Simulation summary

* reaction Rh(acac)* → Rh* + acac* on Rh(211), acac: acetylacetonate: harmonic transition-state theory on optB88-vdW//rev-vdW-DF2 (remark: the same calculation in rev-vdW-DF2 missed its lab check on barriers) decadic logarithm of the forward rate coefficient in s⁻¹ at 200 °C 7.9, decadic logarithm of the forward rate coefficient in s⁻¹ at 300 °C 8.8, decadic logarithm of the forward rate coefficient in s⁻¹ at 400 °C 9.4, log10 of the backward rate constant in site⁻¹ s⁻¹ at 300 °C and unit coverages 8.5
* reaction SiHI* → SiH* + I* on Si-terminated ZrSi2(021) (axes c < a < b): harmonic transition-state theory on rev-vdW-DF2 (remark: this method missed its lab check on barriers) decadic logarithm of the forward rate coefficient in s⁻¹ at 200 °C 11.1, decadic logarithm of the forward rate coefficient in s⁻¹ at 300 °C 11.3, decadic logarithm of the forward rate coefficient in s⁻¹ at 400 °C 11.5, log10 of the backward rate constant in site⁻¹ s⁻¹ at 300 °C and unit coverages 3.0